Crystal  Symmetry  Method  ΔH_f [eV atom⁻¹]
NaTl2Pb  Fm-3m  r2SCAN meta-GGA  -0.11